DFT results

crystal & space group & functional & Wigner coherence term as a fraction of the total lattice thermal conductivity at 300 K (r2SCAN, Boltzmann transport) [%] & max/min LTC anisotropy at 300 K (DFT-r2SCAN + BTE) & smallest principal value of the lattice thermal conductivity tensor at 300 K from the Boltzmann transport equation with r²SCAN [W/m-K] & mean relative spectral width of the phonon modes at 300 K from Boltzmann transport theory at the r²SCAN level [%] & direction-averaged lattice thermal conductivity κL at 300 K from dispersion-corrected r2SCAN [W/m-K] \\
\hline
monoclinic Cs3AlO3 & P21/c, #14 & Boltzmann equation in r2SCAN+rVV10 & 35.46 & 1.37 & 0.51 & 4.88 & 0.60 \\